Computed values

Task: estimate the PBEsol result for CaPdZnGe [R3m].
Answer: atomic volume 20.2 Å³ per atom

Q: What does MACE-MPA-0 (machine-learned potential) give for NaMnSb [P4/nmm] (-0.5% uniaxial strain along [100])?
A: The atomic volume is 26.4 Å³ per atom.

Task: estimate the HISS result for Ca2Sn3Zn [P1].
Answer: atomic volume 26.5 Å³ per atom

Task: estimate the TPSS result for CsRbCa2Bi2 [P4mm].
Answer: atomic volume 45.1 Å³ per atom

Task: estimate the AM05 result for TiSi [Cmcm].
Answer: atomic volume 14.5 Å³ per atom

Task: estimate the PBEsol result for AlB3N4 [P-4m2] (-1.5% uniaxial strain along [110]).
Answer: atomic volume 6.9 Å³ per atom

Q: What does r2SCAN+rVV10 give for Ni2Ge [P6_3/mmc] (-0.5% biaxial strain in the (11-20) plane)?
A: The atomic volume is 11.3 Å³ per atom.

Task: estimate the r2SCAN+rVV10 result for Pb2Ge2STe3 [R3m].
Answer: atomic volume 28.8 Å³ per atom

Q: What does HSE06 give for CoCuZnAl [Cmm2] (remark: doubtful)?
A: The atomic volume is 12.9 Å³ per atom.

Task: estimate the PBEsol result for V3Ti [Cmmm].
Answer: atomic volume 13.8 Å³ per atom

Task: estimate the HSE06 result for NbPtNi4 [F-43m].
Answer: atomic volume 12.1 Å³ per atom

Task: estimate the r2SCANh result for MgBeGe2P4 [I-4] (-3.6% biaxial strain in the (001) plane).
Answer: atomic volume 18.8 Å³ per atom